{"formula": "orthorhombic BaNaH₃", "sg": "#62", "xc": "r²SCAN", "bulk modulus B_0 [GPa]": 16}
{"formula": "cubic Hf₂Al₂O₇", "sg": "#227", "xc": "r²SCAN", "bulk modulus B_0 [GPa]": 254}
{"formula": "monoclinic SnHf₅N₈", "sg": "#12", "xc": "r²SCAN", "bulk modulus B_0 [GPa]": 201}
{"formula": "HfGeTe", "sg": "P4/nmm", "xc": "r²SCAN", "bulk modulus B_0 [GPa]": 95}
{"formula": "AlVO4", "sg": "I-4", "xc": "r²SCAN+U", "bulk modulus B_0 [GPa]": 8}
{"formula": "rhombohedral In₄Zn₂Se₇S", "sg": "#160", "xc": "r²SCAN", "bulk modulus B_0 [GPa]": 65}
{"formula": "tetragonal InAgGeS₄", "sg": "#82", "xc": "r²SCAN", "bulk modulus B_0 [GPa]": 35}
{"formula": "triclinic Cu₃Y₇Te₁₂", "sg": "#1", "xc": "r²SCAN+rVV10", "bulk modulus B_0 [GPa]": 41}